* TlCrSnS4 (No. 6): r2SCAN+rVV10 net magnetic moment 0.00 μB per atom
* KNb3O8 (P21/c): r²SCAN net magnetic moment 0.00 μB per atom
* Nb3AuZn (No. 107): r²SCAN net magnetic moment 0.00 μB per atom
* HgGa4As4Se (No. 160): r²SCAN net magnetic moment 0.00 μB per atom